Calculations on the (1 0 0) Mn3Co4Ga surface (space group I4/mmm, No. 139) (slab thickness = 6.0 Å) with r2SCAN+rVV10 yield a workfunction of 4.59 eV.
Calculations on the (1 1 0) Ti4IrRh surface (space group P4/mmm, No. 123) (slab thickness = 8.6 Å) with MGGAC yield a workfunction of 4.32 eV.
With hybrid DFT (HSE06), we obtain for the (1 0 1) Ti2Ge surface (space group I4/mcm, No. 140) (slab thickness = 15.6 Å) a workfunction of 3.60 eV.
With hybrid DFT (HSE06), we obtain for the (1 0 0) Co2Pt2Ni7 surface (space group C2/m, No. 12) (slab thickness = 11.4 Å) a workfunction of 4.49 eV.